Compound  Space group  System  Functional  Remark  Formation energy [eV]
HfTiV$_{8}$Si$_{6}$  C2, #5  Hf$_{V}^{×}$ center, 32-atom supercell, referenced to the pure elements  r²SCAN  -  0.26
HfPt$_{5}$Al  P4/mmm, #123  Pt$_{Hf}^{×}$ center, 28-atom supercell, referenced to the pure elements  HSE  doubtful: it includes the strain energy of another functional's geometry  5.86
KH$_{3}$Cu$_{2}$S$_{2}$O$_{10}$  C2/m, #12  V$_{O}^{×}$ center (site 4 of 4), 36-atom supercell, referenced to the pure elements  MACE-MPA-0+D3(BJ) (machine-learned potential)  -  3.00
lanthanum platinum bismuthide (LaPtBi)  P6$_{3}$mc, #186  V$_{Pt}^{×}$ center, 54-atom supercell, referenced to the pure elements  SG4  doubtful: it includes the strain energy of another functional's geometry  1.05
NaLi$_{2}$BiBr$_{6}$  R3, #146  Bi$_{i}^{×}$ center, 40-atom supercell, referenced to the pure elements  WC  doubtful: it includes the strain energy of another functional's geometry  2.21
Sc$_{3}$In$_{3}$Ga$_{2}$N$_{8}$  P2/m, #10  V$_{Sc}^{×}$ center (site 2 of 2), 32-atom supercell, referenced to the pure elements  DFT-LDA  doubtful: it includes the strain energy of another functional's geometry  8.05
HfTaAl$_{4}$  F$\bar{4}$3m, #216  V$_{Hf}^{×}$ center, 48-atom supercell, referenced to the pure elements  DFT-LDA  doubtful: it includes the strain energy of another functional's geometry  2.95
CdHg3Zn3Te7  R3m  neutral Zn-on-Hg antisite (site 2 of 3), 42-atom cell, from the pure elements  HSE  doubtful: it includes the strain energy of another functional's geometry  -0.73